Computed values

With PET-MAD-S 1.6 (machine-learned potential), we obtain for orthorhombic ordered Hf0.25Zr0.5Ti0.25O2 (Amm2) (remark: doubtful: the cell and its end members may not have kept one structure) an energy of mixing from HfZr3O8 and HfTi3O8 in the Amm2 structure of 30.13 meV/atom.